First-principles data

Calculations on a single layer of SnS-type SnTe (at -1% biaxial strain, in a form with no polar shift, on the polar form's lattice) with DFT (PBEsol) (remark: not checked against measurements; it has no polar well) yield an energy referenced to the polar state of 0.00 meV per 4-atom cell.